Computed values

1. pristine W(110), reaction C4H7O* → C3H7* + CO* at a full inhibitor layer of butanoic acid (bound by nPrCOOH → C4H7O* + O* + ½ H2; 4.0 per nm²), 1.48 nm² cell: transition-state theory on r2SCAN+rVV10 (remark: this method missed its lab check on layers' densities and losses; the products may lie far above their lowest places; with estimated vibrations) log10(k_rev/s⁻¹) at 250 °C 11.9
2. wurtzite CoO(0001) with 5.7 bridging OH per nm² (a model of cobalt's native oxide), HfCl4 adsorbed on a full inhibitor layer of (dimethylamino)trimethylsilane (bound by SiMe3(NMe2) + H* → SiC3H9* + C2H7N; 2.8 per nm²), less one molecule per cell,, 1.40 nm² cell: transition-state theory on optB88-vdW//r2SCAN+rVV10 (remark: not checked against measurements; this method nearly closes the oxide's gap; with estimated vibrations) k_B T² d ln k_des/dT for molecular desorption at 250 °C 3.19 eV, lg(k_des/s⁻¹), molecular desorption, T = 150 °C -20.1, lg(k_des/s⁻¹), molecular desorption, T = 250 °C -12.8, lg(k_des/s⁻¹), molecular desorption, T = 350 °C -7.9
3. amorphous HfO2 surface with an OH density of 6.7 nm⁻², reaction O-H* + Hf(NMe2)4 → O-Hf(NMe2)3* + HNMe2 (Hf(NMe2)4 = tetrakis(dimethylamido)hafnium) at a full inhibitor layer of benzoic acid (bound by PhCOOH + OH* → C7H5O2* + H2O; 5.0 per nm²), less one molecule per cell,, 1.19 nm² cell: optB88-vdW//r2SCAN+rVV10 (remark: not checked against measurements; a higher saddle may lie on the way; a surface atom is drawn up, over an unknown barrier; an unconfirmed saddle; one patch of a glass that a learned potential made; the inhibitors move aside, over an unknown barrier) E_TS − E(separated reactants) 1.70 eV, energy barrier with respect to the adsorbed state 2.70 eV, increase in TS energy caused by the inhibitor, relative to the uninhibited surface, each at its best site 3.72 eV
4. bare TiN(100), reaction Rh(acac)3 → Rh(acac)2* + acac* (Rh(acac)3 = tris(acetylacetonato)rhodium), 1.78 nm² cell: RPBE//r2SCAN+rVV10 (remark: not checked against measurements) E(adsorbed products) − E(separated reactants) -0.66 eV
5. methylated a-SiO2 slab modeling SiOCH, bearing 2.8 Si-CH3 groups and 1.4 OH groups per nm², triisobutylaluminium adsorbed on a full inhibitor layer of (dimethylamino)trimethylsilane (bound by SiMe3(NMe2) + H* → SiC3H9* + C2H7N; 0.7 per nm²), 1.45 nm² cell, gas at 10 Pa: transition-state theory on optB88-vdW//r2SCAN+rVV10 (remark: not checked against measurements; one patch of a glass that a learned potential made; the slab may have a lower form; with estimated vibrations) log10 of the equilibrium site occupancy (fraction of sites) by the intact molecule at 250 °C, neglecting reactions -4.7
6. amorphous MoO3 with an OH density of 4.1 nm⁻², as a model of native Mo oxide, reaction Mo(MeCp)(CO)2(NO) → Mo(CO)2(NO)* + MeCp* (Mo(MeCp)(CO)2(NO) = dicarbonyl(methylcyclopentadienyl)(nitrosyl)molybdenum), 1.46 nm² cell, gas at 10 Pa: transition-state theory on rev-vdW-DF2//r2SCAN+rVV10 (remark: this method missed its lab check on sticking probabilities; a lower path may exist; a structure isn't fully relaxed; one patch of a glass that a learned potential made; the saddle may be that of another motion; with estimated vibrations) log10 of the rate constant from the adsorbed state in s⁻¹ at 250 °C -10.4
7. pristine Mo(110), MoCl5 adsorbed on a full inhibitor layer of FC6H4NH2 (bound by FC6H4NH2 → C6H5NF* + ½ H2; 2.6 per nm²), less one molecule per cell,, 1.54 nm² cell: r2SCAN+rVV10 (remark: its electronic state is in doubt) shortest distance from the molecule's Cl to the surface's Mo 2.44 angstrom, interatomic distance of the closest molecule–surface molybdenum–molybdenum pair 2.63 angstrom, height of the precursor Mo atom above the topmost heavy atom of the undisturbed layer -0.8 angstrom, net charge of the adsorbed molecule by Bader charge analysis -1.78 e
8. pristine Cu(111), (1,3-cyclohexadiene)(methylcyclopentadienyl)iridium adsorbed on a full inhibitor layer of aniline (bound by aniline → C6H6N* + ½ H2; 5.4 per nm²), 1.48 nm² cell: rev-vdW-DF2//r2SCAN+rVV10 (remark: not checked against measurements) adsorption energy for molecular (undissociated) adsorption, negative if favourable -0.45 eV
9. pristine Ru(10-10), RuO4 adsorbed, 0.92 nm² cell: RPBE//r2SCAN+rVV10 (remark: not checked against measurements; a bond of the adsorbed molecule is much longer than in the gas; its electronic state is in doubt; r2SCAN+rVV10's magnetism here may be an artefact) adsorption energy for molecular (undissociated) adsorption, negative if favourable -5.18 eV
10. β-Si3N4(0001) with 6.0 Cl and 6.0 NH per nm², reaction N-H* + RuCp2 → N-Ru(C5H5)* + CpH (RuCp2 = bis(cyclopentadienyl)ruthenium), 1.50 nm² cell: optB88-vdW//r2SCAN+rVV10 (remark: not checked against measurements) net reaction energy with reactants and products at infinite separation 2.90 eV
11. pristine Co(0001), reaction C2H5O* + H2 → EtOH + H* at a full inhibitor layer of ethanol (bound by EtOH → C2H5O* + ½ H2; 5.4 per nm²), 1.47 nm² cell: RPBE//r2SCAN+rVV10 (remark: r2SCAN+rVV10 missed its lab check on layers' densities and losses) E_TS − E(separated reactants) 0.69 eV, E(adsorbed products) − E(separated reactants) -0.42 eV, net reaction energy with reactants and products at infinite separation -0.98 eV, by-product desorption energy -0.55 eV
12. bare C54-TiSi2(001), reaction Hf(NMe2)4 → C8H23HfN4* + H* (by C-H scission; Hf(NMe2)4 = tetrakis(dimethylamido)hafnium) at a full inhibitor layer of butanethiol (bound by BuSH → C4H9S* + H*; 5.1 per nm²), 1.57 nm² cell, gas at 10 Pa: transition-state theory on rev-vdW-DF2//r2SCAN+rVV10 (remark: not checked against measurements; a higher saddle may lie on the way; an unconfirmed saddle; the slab has a lower form; with estimated vibrations) log10 of the rate constant from the adsorbed state in s⁻¹ at 250 °C -23.1, log10 of the reactive sticking coefficient at 250 °C -38.7
13. Si0.5Ge0.5(100) terminated with OH on the Si atom and H on the Ge atom of every dimer, on alternate sides of the row, reaction MoO2Cl2 → MoOCl2(H)* + O* (in which the surface's Si-Ge bond parts, with what it took from the surface in brackets) at a full inhibitor layer of (dimethylamino)trimethylsilane (bound by SiMe3(NMe2) + H* → SiC3H9* + C2H7N; 3.3 per nm²), less one molecule per cell,, 1.22 nm² cell, gas at 10 Pa: transition-state theory on optB88-vdW//r2SCAN+rVV10 (remark: not checked against measurements; a structure isn't fully relaxed; from a constrained structure, not a true saddle; one random arrangement of the alloy; other bonds change too; the product can fall back, so it assumes a further step that takes 1 s; with estimated vibrations) base-10 logarithm of the per-site net rate in s⁻¹ at 250 °C, assuming no competing reactions -6.1, base-10 logarithm of the per-site net rate in s⁻¹ at 400 °C, assuming no competing reactions -6.5, base-10 logarithm of the per-site net rate in s⁻¹ at 550 °C, assuming no competing reactions -7.9